## Bi2Sr2O5 (space group P21/m, no. 11)
r²SCANh results
E_f: -2.1 eV atom⁻¹

## lead(II) orthovanadate (Pb3V2O8) (space group C2, no. 5)
hybrid DFT (HSE06) results
magnetization M: 0.0 μB/atom

## Sn2Pd8Ge (space group P4/mmm, no. 123)
the Boltzmann equation for a metal (r²SCAN, scaled by Ziman's formula, with PBEsol's spin-orbit correction) results
r2SCAN Ziman electron-phonon resistivity at 77 K, SOC-corrected where applicable: 3.86 micro-ohm cm

## Fe8Mn (space group I4/mmm, no. 139), (310)-oriented surface
DFT (r2SCAN) results
work function: 4.0 eV

## Na3GeTe3 (space group P21/c, no. 14)
hybrid DFT (HSE06) results
average volume per atom: 32 Å3/atom

## CuSmSb2 (space group P4/nmm, no. 129)
DFT (r2SCAN) results
remark: 4f levels left out
calculated energy band gap: 0.0 eV

## Al2Pt5Sc (space group I4/mmm, no. 139)
r²SCAN, from the Fermi surface results
directionally averaged Drude plasma energy: 4.22 eV

## Mg3(BO3)2 (space group Pnnm)
Boltzmann equation in the hybrid HSE06 results
relative coherence contribution to the lattice thermal conductivity at 300 K (BTE, HSE06): 4.89 %
max/min LTC anisotropy at 300 K (DFT-HSE06 + BTE): 1.34
LTC in the most thermally resistive direction at 300 K from the phonon Boltzmann equation at the HSE06 level: 8.94 W m-1 K-1
phonon ⟨Γ/ω⟩ at 300 K (HSE06, BTE): 1.25 %
mean phonon thermal conductivity at 300 K from Boltzmann transport with the HSE06 hybrid functional: 10.52 W m-1 K-1
κ_l,avg (HSE06, T = 300 K, grain size 20 nm): 5.1 W m-1 K-1

## Ni2Gd2Cl (space group P-6m2, no. 187)
r²SCAN+rVV10 results
remark: the magnetic order is undecided
magnetization M: 3.0 μB/atom

## Sb2TeS2 (space group C2/m, no. 12)
r²SCAN+rVV10 results
calculated energy band gap: 1.1 eV

## CoGa2Al6 (space group P-62m), (10-11) surface, no spin
DFT (r2SCAN) results
surface energy: 1.1 J/m2

## Y3As2Se (space group Immm, no. 71), (103)-oriented surface
DFT (r2SCAN) results
surface energy: 0.7 J/m2